Simulation summary

Formula	Symmetry	expt.	Method	Calculated E_gap [eV]
Bi2FeCrO6	R3	Bi2FeCrO6 (phase not stated): band gap 1.5 eV (solar cell absorber, gap depends on Fe/Cr ordering)	HSE06	2.70
orthorhombic Ca2CoIrN2	#47	-	HSE06	0.00
Ba8IrAu3	C222	-	r2SCAN	0.00
trigonal Fr3CmSb2O6	#164	-	HSE06	3.60
orthorhombic Rb2CuVS4	#70	-	HSE06	2.32
cubic Ra2EuRhO6	#225	-	HSE06	0.37
Mn3VS8	P63mc	-	HSE06	0.00
RbCeSnSe3	P21/m	-	r²SCAN+rVV10	0.42
monoclinic Ba6AgTe2I3	#12	-	HSE06	0.00
tetragonal ordered CaZn2Ga1.5Al0.5	#115	-	r2SCAN	0.00
rhombohedral NiCrTe3	#148	-	HSE06	0.00
triclinic NiSc6Br10	#2	-	r²SCAN+rVV10	0.74
SrCa7Mn5Ti3O23	P1	-	r²SCAN+U	0.00
rhombohedral Bi6O8S	#148	-	GW (G0W0 from r²SCAN)	3.14
rhombohedral Co2FeSnO6	#146	-	HSE06	3.00
HfZrO4	Cmmm	-	HSE06	5.30